First-principles data

crystal; space group; case; theory; result; observed
monoclinic Y2O3; -; -; DFT (r2SCAN); electronic permittivity by r2SCAN 4.03; Y2O3 (Ia-3): electronic permittivity = 3.64
1T-ZrS2; P-3m1; -; AMSET (on r2SCAN's bands); "mobility of electrons in the photodiode 31.1 cm²/(V s); mobility of holes in the photodiode 28.3 cm²/(V s)"; -
LiAlTiO4 (lithium aluminum titanium oxide); Imma; -; DFT (r2SCAN); bulk modulus 153 GPa; -
InSnO2 (indium tin oxide); R-3m; -; r2SCAN, from the Fermi surface; mean plasma frequency 5.79 eV; -
MgP2; Pna21; temperature: 300; hybrid DFT (HSE06); "lattice thermal conductivity in its best direction at 300 K by the Boltzmann equation in HSE06 16.08 W/(m K); mean lattice thermal conductivity with one isotope of each element at 300 K by the Boltzmann equation in HSE06 13.77 W/(m K); share of the heat-carrying phonons' scattering that is by four-phonon collisions at 300 K by the Boltzmann equation in HSE06 7.3 %; free path beyond which half of the heat is carried at 300 K by the Boltzmann equation in HSE06 133.9 nm; lattice thermal conductivity along a at 300 K by the Boltzmann equation in HSE06 11.70 W/(m K); lattice thermal conductivity along b at 300 K by the Boltzmann equation in HSE06 13.08 W/(m K)"; -
antiperovskite Mn4N; Pm-3m; -; DFT (r2SCAN); magnetic moment 1.16 μB/atom; saturation moment per atom = 0.228 μB (ε, 77 K, magnetic measurement)
CaFe2O4-type MgAl2O4; -; -; PBEsol, quasi-harmonic to first order; "mean linear thermal expansion at 300 K by PBEsol 9.3 10⁻⁶/K; mean linear thermal expansion from 300 to 1000 K by PBEsol 11.47 10⁻⁶/K; mean Grüneisen parameter at 300 K by PBEsol 1.66; thermal pressure coefficient at 300 K by PBEsol 5.49 MPa/K"; MgAl2O4 (spinel, Fd-3m): linear thermal expansion coefficient = 7.6 10⁻⁶/K, Grüneisen parameter = 1.4 (high-temperature limit)
Cu3TaTe2Se2; Cmm2; temperature: 600, bands: hse06, doping: 19; r2SCAN's bands fitted to HSE06's (with spin-orbit coupling); band gap of the bands used, in HSE06 with spin-orbit coupling, negative for an overlap 1.73 eV; -
Y2Al2Sn3 intermetallic; C2/m; -; DFT (r2SCAN); volume 24.9 Å³/atom; -
SrZrSe3 (strontium zirconium selenide); Pnma; -; r2SCAN's bands fitted to HSE06's (with spin-orbit coupling); band gap of the bands used, in HSE06 with spin-orbit coupling 0.56 eV; -
MgPdZn2 intermetallic; Fm-3m; -; r2SCAN+rVV10; "density 7.38 g/cm³; energy above competing phases 82 meV/atom; cohesive energy 2.77 eV/atom; states at Fermi level 0.26 per eV per atom"; -
MnGa2 intermetallic; P-1; gap: HSE06, wavelength: 365, period: 100, width: 30, height: 150; Meep, on r2SCAN+rVV10; "wire-grid extinction ratio at 365 nm 37.9 dB; wire-grid transmittance at 365 nm 66 %"; -
Ba2Bi intermetallic; I4/mmm; -; r2SCAN+rVV10; "density 6.04 g/cm³; energy above competing phases 20 meV/atom; cohesive energy 3.34 eV/atom; states at Fermi level 0.41 per eV per atom"; -
AgZn2BO4; I-42m; -; hybrid DFT (HSE06); "calculated least direct gap 3.06 eV; calculated band gap with spin-orbit coupling 2.05 eV; density 6.22 g/cm³; energy above competing phases 59 meV/atom"; -
ordered AlSb0.5P0.5; I-42d; -; AMSET without the carriers' screening of phonons (r2SCAN's bands fitted to HSE06's, with spin-orbit coupling); "share of polar phonons in the pure crystal's scattering of holes at 600 K 86 %; ratio of the best axis's peak power factor with holes at 600 K by AMSET to the worst axis's at that doping 1.2; peak power factor with holes at 600 K by AMSET along the best axis 35.5 μW/(cm K²); conductivity with 10¹⁹ holes per cm³ at 600 K by AMSET 50 S/cm; mobility with 10¹⁹ holes per cm³ at 600 K by AMSET 31 cm²/(V s)"; -
Pt2InSb (platinum indium antimonide); P-6m2; -; r2SCAN+rVV10; "density 12.92 g/cm³; energy above competing phases -2 meV/atom; cohesive energy 4.98 eV/atom; states at Fermi level 0.36 per eV per atom"; -